Calculated properties

orthorhombic Sr$_2$ZnP$_2$ (space group No. 36), at 300 K / r²SCAN+rVV10 / median speed of heat-carrying phonons along the highest-κ direction 2.0 km s⁻¹ / median relaxation time of heat-carrying phonons along the highest-κ direction 4.3 ps
Ba2CrS3 (space group Pnma), at 300 K / r²SCAN+rVV10 / median group velocity v$_g$ of the heat carriers in the most thermally resistive direction 1.6 km s⁻¹ / median τ of heat-carrying phonons along the direction of lowest κ 16 ps
orthorhombic AgSbS$_2$ (silver antimony sulfide) (space group No. 62), at 300 K / r²SCAN+rVV10 / median group velocity v$_g$ of the heat carriers in the most thermally resistive direction 1.0 km s⁻¹ / median τ of heat-carrying phonons along the direction of lowest κ 5.6 ps
monoclinic LuTiO$_3$Cl (space group No. 12), at 300 K / r2SCAN / median speed of heat-carrying phonons along the highest-κ direction 2.2 km s⁻¹ / median relaxation time of heat-carrying phonons along the highest-κ direction 5.4 ps
triclinic SrVMoO$_6$ (space group No. 1), at 600 K / r²SCAN+U / median group velocity v$_g$ of the heat carriers in the most thermally resistive direction 1.9 km s⁻¹ / median τ of heat-carrying phonons along the direction of lowest κ 3.1 ps
patronite vanadium tetrasulfide, at 600 K / r²SCAN+rVV10 / median speed of heat-carrying phonons along the highest-κ direction 3.6 km s⁻¹ / median relaxation time of heat-carrying phonons along the highest-κ direction 4.5 ps
InGeTe3 (space group R-3), at 600 K / r²SCAN+rVV10 / median group velocity v$_g$ of the heat carriers in the most thermally resistive direction 1.1 km s⁻¹ / median τ of heat-carrying phonons along the direction of lowest κ 22 ps
hexagonal ordered W$_{0.75}$Mo$_{0.25}$Se$_2$ (space group No. 187), at 300 K / r²SCAN+rVV10 / median group velocity v$_g$ of the heat carriers in the most thermally resistive direction 1.3 km s⁻¹ / median τ of heat-carrying phonons along the direction of lowest κ 190 ps